Task: estimate the HSE06 on r2SCAN+rVV10 geometries result for a free-standing (010) film of 6 cation layers cut from monoclinic (P21/c) ZrO2 (with 2 H2O taken up on each face per 27 Å² cell) (remark: not checked against measurements; sensitive to the arrangement of H; the k-mesh can miss a band edge).
Answer: IP (average of both sides) 6.87 eV and electron affinity χ (two-surface average) 1.52 eV